Simulation summary

Ca on Hf's site in monoclinic HfO2 (P21/c) (net spin 1 μB at charge -1 and 0 μB at charge -2) was studied in HSE06 (remark: one charge is never the lowest (negative U); such values missed their lab check), where its effective phonon energy at charge -1, -1/-2 configuration coordinate equals 28 meV, its structural relaxation energy of the q = -2 state from the atomic positions of the q = -1 state equals 1.32 eV, its S (q = -2, from the q = -1 geometry) equals 36, its effective phonon energy at charge -2, -1/-2 configuration coordinate equals 32 meV and its luminescence band width at 0 K for capture of an electron by the defect with charge -1 equals 0.55 eV.